Calculated properties

PET-MAD-S 1.6 (machine-learned potential) gives Cd5STe2Se2 (space group Cm) (remark: doubtful: the cell and its end members may not have kept one structure) an enthalpy of mixing ΔH_mix from the C2/m end members Cd5STe4 and Cd5SSe4 of 10.83 meV/atom.